Computed values

We ran r2SCAN+rVV10+SOC on a (11-20)-oriented ordered Mg₀.₂Zn₀.₈S₀.₈Te₀.₂ surface (R3m, No. 160) (3.9 Å slab) (remark: doubtful: it includes the strain energy of another functional's geometry) and found that its specific surface energy is 0.4 J m⁻².
We ran DFT-HSE06 on a (100)-oriented Nb₂Ir₂In surface (P4/mbm, No. 127) (11.5 Å slab) and found that its N(E) within ~0.2 eV of EF is 0.558 states/eV per atom.